## Ru(dmbd)(CO)3 adsorbed on Ru(0001) precovered with 0.6 dmbd per nm², 1.59 nm² cell, dmbd: 2,3-dimethylbutadiene
rev-vdW-DF2 results
remark: a ligand is bound by another atom than usual
shortest bond from adsorbate Ru to surface Ru: 2.62 Å
minimum adsorbate–surface C–Ru distance: 2.02 Å
max. Ru-C bond length (adsorbate): 2.35 Å
max. C-C bond length (adsorbate): 1.51 Å
r(Ru–O) within the adsorbate: 2.36 Å
max. C-O bond length (adsorbate): 1.25 Å